Relaxed structures from a DFT study of a recoiling O atom in InGaZnO4; layered, Ga/Zn-ordered structure, axes b < a < c, bonded to 3 In and 1 Zn, 182-atom cell at 0 K, 31° from pointing at a bonded neighbour, on a line that passes 1.1 Å from the O atom 2.6 Å ahead

They can include metastable forms, forms that only their symmetry keeps from distorting, and reference structures, such as a clean host or a free molecule. Many lattices were held, and may come from another functional. Learned potentials proposed many of the starting structures, and made any amorphous part.

A supercell after a recoil (26 Ga, 26 In, 104 O and 26 Zn atoms), relaxed in r2SCAN:
182
Lattice="-9.5233 -3.3002 -8.601 7.7656 -6.6004 -8.5974 3.7603 -9.9006 8.5998" pbc="T T T"
Zn -0.763 -9.822 -15.875
O -3.729 -8.251 -13.953
O -0.821 -9.89 -13.866
In -2.741 -9.886 -12.927
In 0.17 -8.225 -12.936
In 0.092 -14.79 -12.79
In 0.149 -11.514 -12.803
O 1.149 -13.167 -11.824
O 1.091 -9.844 -11.786
O -1.796 -8.216 -11.831
O -4.597 -6.578 -11.816
O -1.802 -11.487 -11.699
O 3.968 -8.22 -11.665
Ga -1.805 -8.204 -10.003
Zn 0.907 -16.479 -9.791
Zn 1.152 -13.21 -9.84
Ga 3.987 -11.592 -9.771
Ga -1.768 -11.531 -9.79
Zn 1.066 -9.876 -9.799
Zn -4.656 -6.585 -9.84
Zn 1.042 -6.613 -9.799
Ga -7.54 -4.847 -9.766
O 3.145 -13.307 -9.68
Ga 3.967 -8.25 -9.735
O 3.05 -9.916 -9.542
O -2.681 -9.814 -9.535
O 3.008 -6.615 -9.534
O -0.001 -14.78 -9.428
O 0.064 -11.551 -9.442
O -5.66 -8.238 -9.409
O 5.829 -8.173 -9.435
O -2.661 -6.644 -9.441
O -5.685 -4.973 -9.435
O -0.089 -8.252 -9.322
O 2.704 -16.521 -9.248
O -1.839 -14.797 -7.585
O 3.965 -11.584 -7.625
O -1.793 -11.491 -7.555
O 3.971 -8.249 -7.59
O -7.545 -4.899 -7.612
O -1.747 -4.898 -7.629
O 4.009 -14.845 -7.52
O 1.015 -13.179 -7.512
Zn -2.806 -9.857 -7.482
O 0.985 -9.886 -7.491
O 6.75 -9.847 -7.488
O 0.955 -6.579 -7.522
O 6.757 -6.55 -7.468
O -4.722 -9.868 -7.355
O -4.766 -6.583 -7.443
O 0.821 -16.465 -7.325
Ga 0.014 -14.79 -7.292
Ga 0.079 -11.543 -7.277
Ga 5.822 -11.493 -7.27
Ga -5.703 -8.214 -7.281
Ga 5.833 -8.2 -7.308
Ga -5.695 -4.93 -7.286
Ga 0.09 -4.909 -7.265
Zn 2.863 -16.512 -7.229
Zn -2.826 -13.154 -7.208
Zn 2.972 -9.917 -7.222
Ga 0.065 -8.24 -7.247
Zn -2.775 -6.556 -7.249
Zn 2.924 -6.617 -7.203
Zn 2.972 -13.222 -7.148
O -1.816 -8.326 -6.922
O -5.855 -8.23 -5.386
O 5.812 -8.225 -5.362
O 2.924 -16.448 -5.254
O 0.042 -14.756 -5.336
O 5.81 -14.825 -5.289
O 0.065 -11.561 -5.346
O 5.77 -11.455 -5.309
O 0.28 -8.148 -5.331
O -2.787 -6.305 -5.314
O -5.722 -4.91 -5.337
O 0.124 -4.882 -5.336
O 2.922 -13.182 -5.179
O -2.789 -13.138 -5.238
O 2.939 -9.886 -5.235
O 8.653 -9.842 -5.211
O 2.945 -6.556 -5.218
O -2.82 -3.201 -5.192
In -1.746 -8.051 -4.51
In 1.001 -16.449 -4.358
In -4.728 -6.562 -4.35
In 6.753 -13.153 -4.258
In 6.763 -16.478 -4.204
In -1.854 -14.823 -4.213
In 3.9 -14.834 -4.17
In 1.035 -13.18 -4.179
In 3.892 -11.514 -4.174
In -4.887 -9.886 -4.177
In 1.045 -9.869 -4.242
In 6.756 -9.856 -4.211
In 3.898 -8.22 -4.232
In 1.086 -6.519 -4.154
In 3.919 -4.909 -4.225
In -1.833 -4.831 -4.186
In -4.741 -3.273 -4.197
In 1.039 -3.238 -4.202
In -1.826 -11.604 -4.069
O -3.679 -8.295 -3.81
O -0.938 -9.807 -3.496
O -3.837 -11.553 -3.297
O -0.856 -6.53 -3.26
O 4.84 -16.524 -3.19
O -0.855 -13.22 -3.158
O 4.871 -13.159 -3.189
O -6.721 -9.858 -3.168
O 4.864 -9.836 -3.18
O 4.913 -6.574 -3.232
O -0.851 -3.219 -3.184
O 1.953 -14.877 -3.073
O 7.68 -14.818 -3.069
O 1.949 -11.505 -3.086
O 7.688 -11.5 -3.079
O 2.009 -8.217 -3.071
O -3.792 -4.924 -3.103
O 2.027 -4.87 -3.071
O -2.98 -9.737 -1.843
Zn -1.091 -9.785 -1.32
Zn 4.819 -6.571 -1.3
Zn -0.862 -6.479 -1.285
Zn -0.865 -13.246 -1.157
Zn 4.815 -13.142 -1.204
Zn 4.811 -9.853 -1.207
Zn -0.914 -3.229 -1.19
Ga 2.006 -14.82 -1.13
Ga 7.65 -14.846 -1.135
Ga 1.904 -11.48 -1.136
Ga 7.68 -11.506 -1.142
Ga -3.728 -11.311 -1.138
Ga 1.934 -8.215 -1.135
Ga 1.987 -4.865 -1.123
O 1.094 -13.182 -0.966
O -4.645 -13.061 -0.982
O 0.948 -9.841 -1.013
O 1.086 -6.523 -0.987
O 1.067 -3.21 -0.975
O 3.854 -14.828 -0.877
O 6.787 -13.162 -0.923
O 6.789 -9.831 -0.933
Ga -3.71 -8.366 -0.902
O 9.496 -14.854 -0.808
O 3.777 -11.486 -0.844
O 3.818 -8.178 -0.789
O -1.923 -4.886 -0.835
O -1.818 -11.661 -0.75
O -1.765 -7.976 -0.601
O 7.655 -14.847 1.026
O 1.935 -11.482 0.993
O 1.944 -8.201 0.985
O 1.967 -4.882 0.961
O 4.724 -13.147 1.09
O -3.724 -11.493 1.066
O 4.723 -9.857 1.136
O -0.961 -13.235 1.194
O -1.023 -9.86 1.197
Ga 9.517 -14.838 1.299
Ga -1.871 -11.543 1.283
Ga 3.79 -11.509 1.302
Ga 3.803 -8.204 1.303
Zn 0.985 -13.168 1.437
Zn 6.699 -13.165 1.392
Zn 0.909 -9.84 1.397
Ga -1.867 -8.162 1.35
O -0.97 -6.47 1.366
Zn 0.974 -6.525 1.413
Zn 0.956 -3.234 1.401
O 3.815 -11.514 3.244
O 3.767 -8.192 3.239
O -1.895 -11.543 3.271
O 6.696 -13.152 3.378
O 0.91 -9.849 3.397
O 0.917 -6.557 3.411
In 4.762 -9.874 4.306
In 1.892 -11.479 4.421
In 1.844 -8.212 4.417
O 2.884 -9.841 5.394
O 5.75 -11.484 5.486
Zn 2.889 -9.813 7.38
